* TaCo4Al5 (P4/mmm): vdW-DF2 energy of formation -0.5 eV/atom
* BaSn2Te3 (P-3m1), P3m1 order with 17% unlike pairs: WC (remark: doubtful: it includes the strain energy of another functional's geometry) energy of formation -0.7 eV/atom
* SrYMg4Co2 (Amm2): r²SCAN (remark: doubtful: a missing or small moment may come from starting with too little spin, or none) energy of formation 0.2 eV/atom
* TiMo2TaS8 (titanium molybdenum tantalum sulfide) (P-6m2): r2SCAN+rVV10 energy of formation -1.2 eV/atom
* Ag2CdGeO3Se (Cm): GGA-PBEsol energy of formation -0.7 eV/atom
* TiAlCu3 intermetallic (R-3m), R-3m order with 37% unlike pairs: GGA-PBEsol energy of formation -0.1 eV/atom
* MoCo2PtSi5 (molybdenum cobalt platinum silicide) (Cm): GGA-PBEsol energy of formation -0.5 eV/atom
* LiLa2AgO2S2 (P-4m2): r²SCAN energy of formation -2.5 eV/atom